Q: What does rVV10 give for As<sub>3</sub>PTe<sub>6</sub> in Cm?
A: The mean distance from As to its 6 nearest neighbours is 2.984 Å and the mean distance from P to its 6 nearest neighbours is 2.967 Å.

Q: What does r²SCAN+D3(BJ) give for Po6Bi2As4Se3 in C2/m?
A: The mean distance from As to its 6 nearest neighbours is 2.904 Å and the mean distance from Bi to its 6 nearest neighbours is 3.052 Å.

Q: What does HSE06 give for Y<sub>3</sub>Ca<sub>3</sub>As<sub>2</sub>PS<sub>3</sub> in Cm?
A: The mean distance from As to its 6 nearest neighbours is 2.874 Å and the mean distance from P to its 6 nearest neighbours is 2.836 Å.

Task: estimate the r2SCAN result for Nb8Zn2C4AsP in Imm2.
Answer: mean distance from As to its 6 nearest neighbours 2.604 Å

Q: What does r2SCAN give for La8Bi2As3PTe2 in C2/m?
A: The mean distance from As to its 6 nearest neighbours is 3.095 Å and the mean distance from P to its 6 nearest neighbours is 3.054 Å.

Q: What does r2SCAN give for ordered CaCu<sub>4</sub>Sb<sub>0.5</sub>As<sub>1.5</sub> in Amm2?
A: The mean distance from As to its 6 nearest neighbours is 2.492 Å.

Q: What does HSE06 give for ordered Cs<sub>0.5</sub>Rb<sub>0.5</sub>Na<sub>2</sub>As<sub>0.5</sub>P<sub>0.5</sub> in C2?
A: The mean distance from As to its 6 nearest neighbours is 3.026 Å and the mean distance from P to its 6 nearest neighbours is 2.942 Å.

Q: What does r2SCAN give for Hg<sub>2</sub>Ca<sub>3</sub>As<sub>2</sub>P<sub>2</sub> in Cm?
A: The mean distance from As to its 6 nearest neighbours is 2.887 Å and the mean distance from P to its 6 nearest neighbours is 2.848 Å.

Task: estimate the r2SCAN result for Y<sub>6</sub>As<sub>5</sub>Bi in C2/m.
Answer: mean distance from As to its 6 nearest neighbours 2.936 Å

Q: What does r2SCAN give for Fe<sub>4</sub>La<sub>2</sub>AsPN<sub>2</sub> in Amm2?
A: The mean distance from As to its 6 nearest neighbours is 2.505 Å.

Task: estimate the r²SCAN+D3(BJ) result for Po<sub>6</sub>Bi<sub>4</sub>As<sub>2</sub>Se<sub>3</sub> in C2/m.
Answer: mean distance from As to its 6 nearest neighbours 3.011 Å and mean distance from Bi to its 6 nearest neighbours 3.080 Å